Computed values

## orthorhombic HfW₂Ta₃N₆ (space group Pmm2, #25)
PBE results
density ρ: 15.10 g cm⁻³
average nearest-neighbor distance: 2.197 Å
cell length a: 3.054 Å
unit cell dimension b: 4.336 Å
lattice parameter c: 9.743 Å
mean W-site bond distance (CN = 6): 2.221 Å

## rhombohedral Na₂ZnV₃O₈ (space group R3̄m, #166)
PBE+U results
average volume per atom: 12 A^3/atom